formula, functional, stretched C-H bond length in the TS geometry (bond breaking) [angstrom], "d_TS(H-O), forming bond [angstrom]", "ν‡ (magnitude of the imaginary frequency, fixed slab) [cm^-1]", total net Bader charge of the adsorbed species in the TS geometry [e], zero-point energy correction to the forward activation energy [eV]
CH3C(O)CHCHCHC* + O* -> CH3C(O)CHCCHC* + OH* on Ru (0001), rev-vdW-DF2, 1.47, 1.24, 1464, -1.74, -0.18